According to rev-vdW-DF2, SiF adsorbed on Mo(321) (1.11 nm² surface supercell) (remark: at best metastable in rev-vdW-DF2; a forced packing, past saturation) has a work function (12.6 per nm²) of 6.22 eV and a mean Bader charge per adsorbate (12.6 per nm²) of -0.13 e.

At the RPBE on rescaled r2SCAN geometries level, a free-standing 0.48 nm diameter [110] nanowire of cubic gold (Au) (Fm-3m, #225) (3-atom repeat unit) (remark: this method missed its lab check on elements' work functions) shows a work function of 5.26 eV.

According to RPBE//r2SCAN+rVV10, N-covered Al(111) at a coverage of 7.3 N atoms/nm², starting from the clean surface (surface unit cell of 0.83 nm²) (remark: a rebuilt layer, which a real surface needn't reach; r2SCAN+rVV10 missed its lab check on level shifts) has a work function of 3.94 eV and a change in work function from the unmodified surface of -0.08 eV.

At the rev-vdW-DF2 level, an atomic Cl overlayer on the mixed Sc/Si termination of ScSi(010) (axis convention c < a < b) (1.16 nm² surface supercell) (remark: the program warned about an electronic state) shows a work function (6.9 per nm²) of 5.78 eV, a mean Bader charge per adsorbate (6.9 per nm²) of -0.68 e, a work function (7.7 per nm²) of 5.89 eV and a mean Bader charge per adsorbate (7.7 per nm²) of -0.66 e.

According to rev-vdW-DF2, a layer of Co adatoms on the Co/Si-terminated (110) surface of CoSi2 (1.21 nm² surface supercell) has a work function (23.9 per nm²) of 5.44 eV and a mean Bader charge per adsorbate (23.9 per nm²) of -0.13 e.

According to RPBE on rescaled r2SCAN geometries, a free-standing 0.8 nm thick (100) film of tetragonal copper dialuminide (CuAl2) (I4/mcm, #140) (8 atomic planes thick, aluminum outermost on each side, initially 1.09 Å from the aluminum plane beneath) (remark: this method missed its lab check on elements' work functions) has a work function of 4.26 eV.

At the rev-vdW-DF2 level, single Bi atom on freestanding monolayer 1H-TaS2 with a V_Ta defect (initial adsorption site, periodic layer of 47 atoms per supercell) shows a work function (on the atom's side) of 5.47 eV.

At the r2SCAN+rVV10 level, pseudomorphic Fe on W(100) (2 monolayers) (remark: the slab's magnetism may be an artefact) shows a work function of 3.54 eV, a shortest distance from the first layer to substrate W of 2.67 Å, a Bader charge per atom of the first layer of -0.14 e, a magnitude of the top layer's Hirshfeld spin moment per atom of 3.17 μB and a top layer's d-band centre relative to the Fermi level of -1.47 eV.

At the DFT-r2SCAN level, a free-standing 1.71 nm thick (0001) film of hexagonal ruthenium (Ru) (P63/mmc, #194) (8 ML thick) (remark: this method missed its lab check on elements' work functions) shows a work function of 4.99 eV.

According to DFT-r2SCAN, a free-standing 2.29 nm thick (110) film of cubic rhodium metal (Rh) (Fm-3m, #225) (17 ML thick) (remark: this method missed its lab check on elements' work functions; magnetic here, unlike the bulk, perhaps spuriously) has a work function of 4.51 eV.

At the RPBE on rescaled r2SCAN geometries level, a free-standing 0.49 nm thick (110) film of ZrN (Fm-3m) (3 atomic layers) (remark: this method missed its lab check on elements' work functions) shows a work function of 3.23 eV.

At the RPBE on rescaled r2SCAN geometries level, a free-standing 1.34 nm diameter [110] nanowire of cubic niobium (Nb) (Im-3m, #229) (36-atom repeat unit) (remark: this method missed its lab check on elements' work functions) shows a work function of 3.54 eV.

According to DFT-r2SCAN, a free-standing 1.79 nm thick (100) film of cubic nickel disilicide (NiSi2) (Fm-3m, #225) (13-atomic-layer slab with two Si-terminated surfaces) (remark: this method missed its lab check on elements' work functions) has a work function of 4.89 eV.

According to r2SCAN+rVV10, a lone Ni atom on free-standing graphene with a V3 trivacancy (initial adsorption site, periodic layer of 69 atoms per supercell) has a work function (on the atom's side) of 4.59 eV.

According to rev-vdW-DF2//r2SCAN+rVV10, initially bare Ir(111), after adsorbing 5.2 Br per nm² (0.76 nm² cell) (remark: r2SCAN+rVV10 missed its lab check on level shifts) has a work function of 4.59 eV and a change in work function from the unmodified surface of -1.18 eV.

At the DFT-r2SCAN level, a free-standing 1.11 nm thick (0001) film of hexagonal molybdenum phosphide (MoP) (P-6m2, #187) (7 atomic planes, Mo termination on each side, ordered H adsorption on the top surface at 5.5 atoms nm⁻²) (remark: this method missed its lab check on elements' work functions) shows a work function (mean of the top and bottom faces) of 4.13 eV.